First-principles data

AuHg2Rh3Y2 in Pmmm, no. 47 by r2SCAN+rVV10 -> cell volume per atom 18 Å³ per atom
Ba4CoFeN4 in Cm, no. 8 by HSE06 hybrid DFT -> calculated E_g 1.3 eV
Ag2MgO2 in P-3m1, no. 164 by r2SCAN meta-GGA -> mass density 7.47 g/cm^3, E_hull (compound itself excluded from the hull) 71 meV/atom, E_coh 3.83 eV atom⁻¹, density of states at the Fermi level 0.26 per eV per atom
Mn2O5Si in C2/c, no. 15, (22-1) surface plane by r2SCAN meta-GGA -> surface energy per unit area 1.2 J/m2